| crystal | symmetry | case | method | four-phonon scattering fraction for heat-carrying modes at 300 K from the Boltzmann transport equation with r2SCAN [%] | mean free path above which phonons carry half of the heat at 300 K (Boltzmann transport, r²SCAN) [nm] |
|---|---|---|---|---|---|
| SrMn4Be10As10 | C2/m, no. 12 | temperature: 300 | DFT (r2SCAN) | 16.7 | 17.5 |